First-principles data

When the reaction MoCp2Cl2* → Mo(cyclo[CCHCHCHCH])CpCl2* + H* on Mo(110) precovered with 11.4 H per nm² (1.75 nm² cell) is calculated with RPBE//rev-vdW-DF2 (remark: an adsorbed state may be short-lived), the forward activation barrier from the adsorbed reactant is 1.43 eV.

When the reaction Ir(acac)(CO)2* → Ir(acac)(CO)* + CO* on Ir(111) precovered with 2.5 acac per nm² (1.61 nm² cell, acac: acetylacetonate) is calculated with RPBE//rev-vdW-DF2 (remark: the reactant is unbound in this method, so this means little; the top lies below the separated reactants or products), the forward activation barrier from the adsorbed reactant is -0.02 eV.

We ran r2SCAN+rVV10//rev-vdW-DF2 on the reaction Hf(NH3)Br4* → Hf(NH2)Br4* + H* on Hf/N-terminated HfN(100) (remark: the same calculation in rev-vdW-DF2 missed its lab check; a much lower path may exist) and found that its forward activation barrier from the adsorbed reactant is 1.76 eV.

When the reaction Ru(EtCp)(dmpd)* → Ru(dmpd)* + (EtCp)* on Ru(10-15) precovered with 5.9 NH per nm² (1.69 nm² cell, dmpd: 2,4-dimethylpentadienyl) is calculated with RPBE//rev-vdW-DF2 (remark: the layer rearranges into a higher form than its reference, and a lower one may exist; the barrier may be far too high, as the path may not begin at the reactant's lowest pose; the saddle has no imaginary mode on a rigid slab; the search may have missed a lower arrangement of the layer; the reactant is unbound in this method, so this means little), the forward activation barrier from the adsorbed reactant is 1.12 eV.

When the reaction Rh(Me-amd)(CO)2* → Rh(Me-amd)(CO)* + CO* on Rh(111) precovered with 10.2 Si per nm² (1.57 nm² cell, Me-amd: N,N'-dimethylacetamidinate) is calculated with RPBE//rev-vdW-DF2 (remark: the surface itself rearranges; the barrier may be too high, as the path starts above the reactants' lowest state), the forward activation barrier from the adsorbed reactant is 0.91 eV.

When the reaction Al(CH3CH(CH2)CH3)(dmap)* → Al(dmap)* + CH3CH(CH2)CH3* on Al/Cu-terminated θ-CuAl2(101) (dmap: 1-dimethylamino-2-propoxide) is calculated with r2SCAN+rVV10//rev-vdW-DF2 (remark: the same calculation in rev-vdW-DF2 missed its lab check), the forward activation barrier from the adsorbed reactant is 1.02 eV.

We ran optB88-vdW//rev-vdW-DF2 on RuCl2(CO)* → RuCl2* + CO* on Al/Ru-terminated RuAl(110) (remark: the same calculation in rev-vdW-DF2 missed its lab check; the saddle has no imaginary mode on a rigid slab; the saddle is mainly another motion than the bond's breaking) and found that its forward activation barrier from the adsorbed reactant is 0.33 eV.

We ran rev-vdW-DF2 on the reaction Ni(CH2CHCH2)(Cp)* → Ni(CH2CHCH2)* + (Cp)* on Ni/Si-terminated NiSi(111) precovered with 2.6 N(CH3)2 per nm² (1.16 nm² cell) (remark: this method missed its lab check on clean surfaces' barriers; the layer rearranges into a higher form than its reference, and a lower one may exist; the barrier may be too high, as the path starts above the reactants' lowest state) and found that its forward activation barrier from the adsorbed reactant is 0.78 eV.